Compound & Space group & System & Method & Remark & Result \\
\hline
dissociation of adsorbed HCOOH into adsorbed COOH and H on Cl-precovered Rh(211) (5.6 Cl atoms per nm²) & - & 1.07 nm² cell & harmonic transition-state theory on rev-vdW-DF2 & this method missed its lab check on clean surfaces' barriers; the layer rearranges into a higher form than its reference, and a lower one may exist; the barrier may be too high, as the path starts above the reactants' lowest state & log10(k$_{rev}$/s⁻¹) at 300 °C, per site at unit coverages 6.3 \\
diamond-cubic Ge & Fd-3m & As on Ge's site next to a vacancy of Ge, at the measured lattice, charge -2, spin 1/2, about Cs symmetry, nucleus: Ge with 4 Ge at 2.46 to 2.51 Å, 4.45 Å from the atom with the most spin, mean of 2 alike & PBEsol on HSE06 geometries & probably depends on the cell's size; sensitive to the k-mesh & Voronoi atomic spin population ρ 0.013 electrons \\
Mo & Im-3m & randomly placed As atoms on Mo sites, 3.0 per 100 lattice sites & PBEsol & - & mass per unit volume 10.4 g/cm³; (V − V$_{perfect}$)/V$_{perfect}$ at equal number of lattice sites (uncertainty ≥ 0.5 pp) -0.3 % \\
a single Pd adatom on Ru(10-10) & - & - & transition-state theory on r2SCAN+rVV10 with PBEsol's prefactor & this method missed its lab check on barriers; the slab's magnetism may be an artefact & site-to-site jump frequency per path along the second-easiest direction at 25 °C 1.3e-08 s⁻¹; site-to-site jump frequency per path along the second-easiest direction at 100 °C 0.00015 s⁻¹; site-to-site jump frequency per path along the second-easiest direction at 250 °C 6.4 s⁻¹; site-to-site jump frequency per path along the second-easiest direction at 400 °C 2300 s⁻¹ \\
Ag3Sn & Pmmn & D0a structure, axes b < c < a, in tension along [001], other stresses relaxed & r2SCAN & - & true stress σ at a tensile strain of 13.8% 4.66 GPa; true stress σ at a tensile strain of 15% 4.67 GPa \\
the gas-phase protolysis AlH(CH3)2 + HBr → AlH(CH3)Br + CH4 & - & - & ωB97M-V//ωB97X-D3(BJ) & - & enthalpy of reaction at 298 K -167.3 kJ/mol; ΔG$_r$ at 1 bar and 100 °C -164.1 kJ/mol; ΔG$_r$ at 1 bar and 200 °C -163.3 kJ/mol; ΔG$_r$ at 1 bar and 300 °C -162.4 kJ/mol; ΔG$_r$ at 1 bar and 400 °C -161.3 kJ/mol \\
cubic yttrium sesquioxide & - & $\mathrm{Si_{Y}}$-$\mathrm{Si_{Y}}$, charge +1, spin 1/2, on the Y site with 6 O at a mean 2.28 Å and the Y site with 6 O at a mean 2.28 Å, about C1 symmetry, nucleus: O with 4 Y at 2.24 to 2.29 Å, 4.23 Å from the atom with the most spin & r2SCAN on HSE06 geometries & this charge is never the stable one & electric quadrupole interaction constant eQV_zz/h of O-17 -1.11 MHz; Voronoi atomic spin population ρ 0.059 electrons \\
β-Si$_3$N$_4$(0001) surface with 6.0 F atoms and 6.0 NH groups per nm² & - & etch step (*N)2SiF2 + CHF3(g) → (*N)SiF3 + *N(CHF2) (CHF3 breaking the Si-N back bond; once the site has reacted with 1 HF; the site also has a dative bond to *NH2), 1.50 nm² cell & RPBE//r2SCAN+rVV10 & r2SCAN+rVV10 missed its lab check on barriers & activation energy from the adsorbed state 3.08 eV; transition-state energy relative to the separated reactants 3.20 eV; reverse barrier 1.57 eV; overall energy barrier (largest rise from any state to a later one) 3.20 eV \\
cubic diindium trioxide & - & $\mathrm{Zn_{In}}$-$\mathrm{F_{i}}$, charge -1, spin 1/2, on the In site with 6 O at a mean 2.18 Å, about C1 symmetry, nucleus: In with 1 F at 2.15 Å and 6 O at 2.15 to 2.28 Å, 2.2 Å from the atom with the most spin & DD-PBE0 on HSE06 geometries & - & ¹¹⁵In nuclear quadrupole coupling constant -100 MHz; Voronoi atomic spin population ρ -0.004 electrons \\
amorphous Al2O3 with 7.2 OH per nm² & - & surface O atom (bonded to 3 Al; accepting an H bond from O; 2.9 Å below the adsorbate-free surface's top heavy atom) beside intact adsorbed W(CO)6, coverage 0.90 per nm² & r2SCAN+rVV10 & one small patch, and a learned potential made the glass; the surface is metastable, as it has a lower form; a bond of the surface opens & shortest O–Al bond length 1.78 Å; length of the longest oxygen–aluminum bond 1.99 Å; H···A distance as acceptor A in O–H···A 1.54 Å \\
PtS$_2$-supported PtSSe layer (Se-Pt-S upward) in AbC CaB registry & - & sites lettered from the bottom, anions in capitals, strained to a common lattice & r2SCAN+rVV10 & not checked against measurements & E$_{rel}$ (reference: AbC AbC stacking) 88.07 meV per unit cell; interlayer distance between facing atomic planes 3.773 Å; electrostatic potential difference (vacuum above minus vacuum below) -663.4 mV \\
Hf on Ga's site near the interface of amorphous HfO2 on amorphous InGa3Zn2O8 & - & 1.3 Å into the amorphous InGa3Zn2O8 from interface 1, at a site bonded to 5 O, Fermi level at the VBM of amorphous InGa3Zn2O8, against hcp Hf and α-Ga & HISS & one site in one model; includes a wider rearrangement of the stack; not converged with the cell's size; a hybrid's energy for a metal is a doubtful reference; not checked against measurements & formation energy, charge state +1 -8.52 eV \\
V$_2$N (divanadium nitride) & P$\bar{3}$1m & $\mathrm{Ge_{N}}$ center, the lowest of the inequivalent sites, rich limits set by the pure elements or spontaneous vacancies, ignoring other compounds & r2SCAN & not checked against measurements & heat of solution of bulk germanium at the V-rich limit 3.08 eV; heat of solution of bulk germanium at the N-rich limit 6.37 eV \\
Ca,Ta-codoped polar orthorhombic ZrO$_2$ (Pca2₁) with 6.25% Ca and 12.5% Ta on the cation sites & - & stress-free, one quasi-random Zr26Ta4Ca2O64 cell, single domain, axis 1 the long one and 3 along the polarization as counted from fluorite & LDA & not checked against measurements & stress-form piezoelectric constant (e33) -1.39 C m⁻²; stress-form piezoelectric constant (e31) -1.18 C m⁻²; stress-form piezoelectric constant (e32) -1.60 C m⁻²; stress-form piezoelectric constant (e15) -0.07 C m⁻²; stress-form piezoelectric constant (e24) 0.94 C m⁻² \\
α-cristobalite SiO$_2$(101) with 4.9 Q3 silanols (single Si-OH) per nm² & - & reaction O-Mn(iPr-amd)* + N2H4 → O-Mn(NHNH2)* + HiPr-amd (co-reactant's ligand exchange; following O-H* + Mn(iPr-amd)2 → O-Mn(iPr-amd)* + HiPr-amd; the grafted Mn is bonded to one O and one OH of the surface; iPr-amd = N,N'-diisopropylacetamidinato), 1.63 nm² cell & transition-state theory on HSE06-D3(BJ)//r2SCAN+rVV10 & r2SCAN+rVV10 missed its lab check on barriers; a barrierless path may exist; a lower path may exist; the products lie above the transition state & log10 of the number of barrier crossings per second per free site from the gas at 1 Torr, 200 °C 4.9; log10 of the number of barrier crossings per second per free site from the gas at 1 Torr, 300 °C 4.2; log10 of the number of barrier crossings per second per free site from the gas at 1 Torr, 400 °C 3.7; log10 of the rate constant in s⁻¹ from the adsorbed state at 100 °C 3.8; log10 of the rate constant in s⁻¹ from the adsorbed state at 200 °C 5.7; log10 of the rate constant in s⁻¹ from the adsorbed state at 300 °C 6.9 \\
the reaction CH3C(CH2)CH2* → tmm* + H* on Al/Cu-terminated η2-CuAl(001) (axes b < c < a) & - & tmm: trimethylenemethane & rev-vdW-DF2 & this method missed its lab check; the barrier may be too low, as DFT didn't follow the whole path & energy barrier for the surface reaction from the adsorbed initial state 0.90 eV \\
amorphous LaAlO$_3$ with one added In atom & - & mean over cells' lowest sites & r2SCAN & not checked against measurements; a learned potential made the glass; charge or spin leaves the guest in some cells & donor level (0/+) above E$_v$ 3.50 eV \\
process e⁻ + InCl$_2$(hmds)(g) → InCl$_2$(g) + hmds⁺(g, rearranged) + 2 e⁻ & - & hmds: bis(trimethylsilyl)amido & r2SCAN-D4//ωB97X-D3(BJ) & not checked against measurements & thermodynamic threshold energy at 0 K 8.84 eV \\
wurtzite AlN & P63mc & Sc on Al's site next to interstitial N, charge +2, spin 1/2, about Cs symmetry, nucleus: Sc with 6 N at 2.00 to 2.34 Å, part of the defect, 2.33 Å from the atom with the most spin & DD-PBE0 on HSE06 geometries & - & Voronoi atomic spin population ρ 0.019 electrons \\
amorphous In-Ga-Zn oxide (In:Ga:Zn = 1:1:4) & - & O vacancy (charge +1; the missing O was bonded to 4 Zn; nearest metals Zn at 1.8 Å, Zn at 2.1 Å, Zn at 3.1 Å, Zn at 3.2 Å and In at 3.4 Å) & r2SCAN & not checked against measurements; a learned potential made the glass; it may ionize in a larger cell; this form is never the stable one in HSE06 & In, Ga and H hyperfine-induced ESR width (SD of the full spectrum about its centre) 13.7 mT; square root of the second central moment of the full EPR spectrum due to In, Ga and H hyperfine interactions without the nucleus contributing most 5.9 mT; spin participation ratio (as a fraction of a cell of about 160 atoms) 0.059 \\
amorphous gallium-zinc oxide (1:2 Ga:Zn) & - & O atom (bonded to 1 Ga and 3 Zn; to 1 Ga and 2 Zn without the defect; 2.70 Å from the defect) at interstitial H (charge -1; as a hydroxyl; nearest metals Zn at 2.2 Å, Zn at 2.4 Å, Zn at 2.4 Å, Zn at 2.5 Å and Zn at 2.6 Å) & r2SCAN & such values missed their lab check; a learned potential made the glass; metals trap two of the electrons, and in HSE06 such forms are almost never as stable as charge +1; includes a lasting rearrangement of the glass & ¹⁷O quadrupolar coupling constant C_Q -3.12 MHz; EFG tensor asymmetry 0.64 \\
ZnO (zinc monoxide) & - & $\mathrm{Ga_{Zn}}$-$\mathrm{N_{O}}$, charge +1, spin 1/2, about Cs symmetry, nucleus: Zn with 3 O at 1.96 to 1.99 Å and 1 N at 2.00 Å, 2.0 Å from the atom with the most spin, mean of 2 alike & HSE06 & the isotropic part lacks core polarization & isotropic hyperfine coupling constant of ⁶⁷Zn -15.8 MHz; ⁶⁷Zn anisotropic hyperfine constant b (A∥ = a + 2b) 2.82 MHz \\
TS of the protolysis Ta(NH$_2$)$_2$I$_3$(g) + NH$_3$(g) → Ta(NH$_2$)$_3$I$_2$(g) + HI(g) & - & singlet path & ωB97X-D3(BJ) & - & distance between the H and I atoms of the bond being made 1.75 Å; BO_Mayer(H–I) of the forming bond 0.74 \\
copper (111) (clean starting surface, added oxygen coverage 6.1 nm⁻²) & - & recoil ejection of Cu from the surface, kick along the outward normal to the Cu atom, which has 9 Cu-Cu and 1 Cu-O bonds to the surface and lies 1.13 Å below the highest atom, 0.66 nm² cell at 0 K & r2SCAN molecular dynamics & this method missed its lab check on differences between elements' cohesive energies; it probably has to squeeze past another atom & threshold recoil energy 6.96 eV; recoil-threshold to frozen-atom-removal energy ratio 1.35 \\
hydroxylated monoclinic HfO$_2$(001) surface (7.6 bridging OH/nm²) & - & F atom (bonded to Xe) of intact adsorbed XeF2, coverage 0.95 per nm² & r2SCAN ΔSCF on r2SCAN+rVV10 geometries & its lab check passed, but had no case like this; at best metastable, as a reacted form is lower; less sure, as electrons probably drifted into a level that the hole pulls down & F 1s binding energy (referenced to the vacuum level of the adsorbate-free surface, calibrated to one measured line) 690.27 eV \\
reaction Ru(chd)* → Ru(cyclo[CH2CHCHCHCHCH])* + H* on Al/Ru-terminated RuAl(110) & - & chd: 1,3-cyclohexadiene & harmonic transition-state theory on optB88-vdW//rev-vdW-DF2 & the same calculation in rev-vdW-DF2 missed its lab check on barriers; an adsorbate's ring lies on the surface, and has nearly left its metal; the barrier may be too low, as DFT didn't follow the whole path & log10(k$_{rev}$/s⁻¹) at 300 °C, per site at unit coverages 5.4 \\
aqueous-phase Si–Cl bond breaking induced by the OH⁻ ion in Si(SiH$_3$)$_3$–Cl (model cluster for halogen-etched silicon) & - & 6 further explicit waters, etchant at 1 mol/L, direct path with no adduct & ωB97M-V/SMD//B3LYP-D4 & this method missed its lab check; no saddle was found, so a constrained structure stands in for it & electronic energy of the transition state relative to the separated reactants, Si-O forms, Si-Cl breaks and H transfer -24.3 kJ/mol \\
the reaction MoF5* → MoF4* + F* on Si-terminated tetragonal MoSi2(112) precovered with 3.2 N(CH3)2 per nm² & - & 1.24 nm² cell & harmonic transition-state theory on r2SCAN+rVV10//rev-vdW-DF2 & the same calculation in rev-vdW-DF2 missed its lab check on clean surfaces' barriers; an adsorbed state may be short-lived; it may split as it lands; no saddle, as the path falls straight to the products; may be too fast, as any rise to the separated fragments isn't counted; further bonds break past the saddle & base-10 logarithm of the forward reaction rate constant in s⁻¹ at 200 °C 6.5; base-10 logarithm of the forward reaction rate constant in s⁻¹ at 300 °C 7.5; base-10 logarithm of the forward reaction rate constant in s⁻¹ at 400 °C 8.3 \\
WCl$_5$(ads) on surface-fluorinated monoclinic-phase ZrO$_2$($\bar{1}$11) with 18.0 F per 100 Å² & - & coverage 0.75 per nm², intact & HSE06-D3//r2SCAN+rVV10 & not checked against measurements; the surface is metastable, as it has a lower form; a bond of the surface opens & electronic adsorption energy ΔE$_{ads}$, exothermic negative -1.27 eV \\
Si (elemental silicon) & - & $\mathrm{Sn_{Si}}$-$\mathrm{N_{i}}$, net spin 0 μB at charge +1 and 1 μB at charge 0 & r2SCAN + one-dimensional multiphonon theory with HSE06 coupling & from an extrapolated curve; other routes probably dominate; such values missed their lab check badly, and real capture can be far faster & electron capture cross section by direct multiphonon emission at 300 K for the defect in charge state +1 2e-17 cm² \\
Al(100) slab, initially bare, with I surface coverage of 6.3 atoms per square nanometre & - & 1.27 nm² cell & r2SCAN+rVV10 & a rebuilt layer, which a real surface needn't reach & back-bond scission count per cell 28 \\
amorphous multicomponent oxide with In, Ga and Zn cations in a mole ratio of 5:1:3 & - & Zn atom (neighbours O at 1.91, 1.98, 1.99 and 2.32 Å; nearest metal Ga at 2.91 Å; 4.74 Å from the defect) at an O vacancy with one H 2.4 Å away (charge 0; as H on metal; the missing O was bonded to 2 In, 1 Ga and 1 Zn; the metals nearest to the vacant site are In at 2.0 Å, In at 2.0 Å, In at 2.6 Å, In at 3.3 Å and Ga at 3.5 Å) & HSE06 on r2SCAN geometries & a learned potential made the glass; the structure isn't a minimum in HSE06; it may ionize in a larger cell; this form is never the stable one in HSE06 & local s spin magnetization inside the PAW sphere 0.008 electrons; p-projected spin density integrated over the atomic PAW sphere 0.004 electrons; d-projected spin population within the atomic PAW sphere 0.000 electrons \\